Task: estimate the LDA result for a 2D sheet of Bi3SbTe6 (biaxially strained in plane by +0.5%).
Answer: ionisation energy 5.29 eV

Q: What does SCAN give for a 2D sheet of AuCl (gold(I) chloride) (biaxially strained in plane by +0.5%)?
A: The ionisation energy is 5.69 eV.

Task: estimate the SCAN result for a 2D sheet of Sb2SeTe2 (remark: doubtful).
Answer: ionisation energy 5.70 eV

Q: What does PW91 give for a sheet of CdCl2 (+1% biaxial strain in its plane)?
A: The ionisation energy is 8.13 eV.

Q: What does PBE give for a sheet of BiInSe3 (+3.6% uniaxial strain in its plane, at right angles to a shortest lattice vector)?
A: The ionisation energy is 5.87 eV.

Q: What does LDA give for a sheet of Hg6Si2O7 (+1.2% uniaxial strain along a shortest lattice vector)?
A: The ionisation energy is 4.99 eV.

Task: estimate the HSE06 result for a 2D sheet of Sc2Se2Te (remark: doubtful).
Answer: ionisation energy 5.78 eV

Q: What does vdW-DF-cx give for a 2D sheet of TiZrHfSe6 (biaxially strained in plane by +1.2%)?
A: The ionisation energy is 5.60 eV.